Q: What does r²SCAN+rVV10 shifted to the HSE06 gap give for La3 Np1 Rb4 Se8 [R-3m]?
A: The refractive index at long wavelengths is 2.23, the electronic permittivity is 4.97, the refractive index at 589 nm is 2.45, the birefringence at long wavelengths is 0.163, the birefringence at 589 nm is 0.334 and the onset of direct absorption at 1 per μm is 2.17 eV.